Computed values

Crystal  Symmetry  Functional  Volume [Å³/atom]
(HI)(I₂)  P2₁/c  r2SCAN+rVV10  36.4